DFT results

Formula	Space group	Case	Functional	Remark	Result
AgIn5Se8	P-42m	point defect Se(i)	r²SCAN+rVV10 with HSE06 band edges	further charges may be stable	unpaired-spin count for q = +2 0.00; unpaired-spin count for q = +1 1; unpaired-spin count for q = 0 0.00
Cu2BeSiSe4	I-42m	point defect P(Si)	r²SCAN with HSE06 band edges	-	unpaired-spin count for q = +1 0.00; unpaired-spin count for q = 0 1; unpaired-spin count for q = -1 0.00